An O atom (bonded to 3 In and 1 Zn at 2.00 to 2.53 Å) in amorphous InGaZnO_x (In/Ga/Zn molar ratio 3/1/1) (melt-quench model no. 4, without defects) was studied in r2SCAN (remark: such values missed their lab check; a learned potential made the glass), where its ¹⁷O NMR quadrupolar coupling parameter C_Q equals -2.15 MHz and its EFG asymmetry parameter η equals 0.83.